Task: estimate the r2SCAN+rVV10 result for a Cl atom (in CH3AlCl; bonded to Al, and to Ga of the surface) of reacted AlMe2Cl (split into CH3AlCl (on Ga and N) and CH3 (on Ga)) on clean GaN(10$\bar{1}$0) (coverage 1.01 per nm²) (remark: other products may be lower).
Answer: r(Cl-Al) 2.30 angstrom, chlorine–gallium bond distance to the surface 2.47 angstrom and z − z(top heavy atom of the adsorbate-free surface) 2.0 angstrom